Calculated properties

* LaCu2O4 (space group C2/c): r²SCAN energy above the ground-state hull 0.0 meV/atom, ρ_calc 6.51 g/cm³
* Mg3CoAl3Si2 (space group P-62m): r²SCAN elastic shear modulus 37.6 GPa, elastic modulus (E) 98.1 GPa, Poisson's ratio σ 0.31, ρ_calc 3.05 g/cm³, bulk modulus 81.7 GPa, Ranganathan–Ostoja-Starzewski anisotropy index 4.9